We ran r2SCAN+rVV10 shifted to the HSE06 gap on RbErZnS3 (Cmcm) and found that its refractive index at 589 nm (along a) is 2.28, its refractive index at 589 nm (along b) is 2.17 and its refractive index at 589 nm (along c) is 2.29.
When Li5CrF8 (Cmmm) is calculated with DFT-HSE06, the calculated least direct gap is 6.09 eV.
We ran r2SCAN+rVV10 on La2Tc2Cl (P63/mmc) and found that its interband ε2 (0.5 eV) is 12, its interband ε2 (0.75 eV) is 28, its interband ε2 (1 eV) is 28, its interband ε2 (1.25 eV) is 17, its interband ε2 (1.5 eV) is 20 and its interband ε2 (2 eV) is 13.
We ran r2SCAN+rVV10 on calcium silver scandium telluride (CaAgScTe₃) (#12) and found that its elastic constant (C44) is 27.0 GPa, its elastic constant (C55) is 20.5 GPa, its elastic constant (C66) is 18.8 GPa, its elastic constant (C15) is 0.8 GPa, its elastic constant (C25) is 1.0 GPa and its elastic constant (C35) is 3.7 GPa.
We ran DFT-r2SCAN on MgZrCdTl (Pmmm) and found that its unscreened plasma energy of free electrons is 4.21 eV, its least unscreened plasma energy over polarisations is 4.15 eV, its lowest plasmon is 12.00 eV, its sunlight absorbed by an opaque piece is 47 %, its daylight through a 10 nm film is 23 % and its width of hyperbolic range is 0.00 eV.
When the Hf-Pd-Au compound HfPdAu₂ (#59) is calculated with DFT-r2SCAN, the interband ε2 (3 eV) is 17 and the interband ε2 (5 eV) is 12.
We ran r2SCAN+rVV10 on C₃₂H₃₂N₂O₃ (#5) and found that its electron mass (along b) is 12 m_e and its electron mass (at 3° from a) is 20 m_e.
We ran DFT-r2SCAN on copper chromium selenide (Cu₃CrSe₄) (#121) and found that its field gradient Vzz (Cr) is -0.10 ×10²¹ V/m², its quadrupole coupling size (Cr) is 0.379 MHz, its field gradient Vzz (Se) is 1.05 ×10²¹ V/m² and its field gradient's asymmetry (Se) is 0.70.